titanium(III) nitride in #225, isolated 1.06 nm thick (100) slab, slab of 5 atomic layers, ordered Cl adlayer (5.6 atoms/nm²) on the top surface by DFT-r2SCAN (remark: not checked against measurements) -> E_ads per Cl atom (vs. ½ Cl2, negative = exothermic, ZPE excluded) -2.41 eV